Relaxed structures from a DFT study of the gas-phase silylation ReCl5 + SiH4 → Re(SiH3)Cl4 + HCl

They can include metastable forms and fragments. Learned potentials proposed many of the starting structures.

The reactants' complex (5 Cl, 4 H, 1 Re and 1 Si atoms, triplet), relaxed in ωB97X-D3(BJ):
11
pbc="F F F"
Re 0.844 1.059 0.015
Cl 0.023 2.363 1.715
Cl 1.76 -0.316 1.544
Cl 2.48 2.443 -0.442
Cl 1.461 -0.435 -1.642
Cl -0.822 1.786 -1.314
Si -1.141 -1.442 -0.029
H -2.306 -1.672 0.859
H -0.674 -0.101 0.534
H -1.546 -1.248 -1.43
H -0.079 -2.437 0.188

The reactants' complex (5 Cl, 4 H, 1 Re and 1 Si atoms, triplet), relaxed in ωB97X-V:
11
pbc="F F F"
Re 0.874 1.085 0.009
Cl 0.002 2.351 1.724
Cl 1.795 -0.3 1.535
Cl 2.492 2.508 -0.409
Cl 1.534 -0.383 -1.665
Cl -0.794 1.806 -1.332
Si -1.187 -1.479 -0.014
H -2.337 -1.644 0.906
H -0.628 -0.135 0.465
H -1.607 -1.31 -1.417
H -0.143 -2.497 0.2
